Calculated properties

Q: What does DFT-r2SCAN give for Cd₂Ge₂P₃Sb (space group C2, No. 5)?
A: The min. optical phonon freq. at Γ (imag. as negative) is 54.10 cm⁻¹.

Task: estimate the r²SCAN+D3(BJ) result for LuBrI₂ (space group P2₁/m, No. 11) ((010) biaxial strain, ε = +1.5%).
Answer: strain-induced change in total energy 0.979 meV atom⁻¹ and direction-averaged in-plane stress σip (positive for tension) 0.267 GPa

Task: estimate the DFT-HSE06 result for Sr₂CoO₃ (space group Immm, No. 71).
Answer: min. optical phonon freq. at Γ (imag. as negative) 123.2 cm⁻¹

Task: estimate the DFT-r2SCAN result for LiScNiSi (space group F4̄3m, No. 216) ((001) biaxial strain, ε = +2.4%) (remark: without LO-TO splitting).
Answer: highest-frequency Γ mode without LO–TO splitting 442 cm⁻¹